amorphous HfO2 with 6.7 OH/nm², reaction O-H* + Si2H6 → O-SiH2(SiH3)* + H2, supercell area of 1.19 nm² | r2SCAN+rVV10 (remark: not checked against measurements; one patch of a glass that a learned potential made) | reaction energy (from the separated reactants to the adsorbed products): -0.57 eV | reaction energy (from the separated reactants to the separated products): -0.46 eV | desorption energy of the gaseous product: 0.11 eV